Computed values

HISS run on Si vacancy with added 4 H near the interface of SiO2 on the polar faces of 4H-SiC, 4H-SiC(0001) Si-face/SiO2, interface no. 1, 3.2 Å on the semiconductor side (remark: one site in one model; shallow levels aren't counted) finished: stable charge across the gap of 4H-SiC = 0.00 e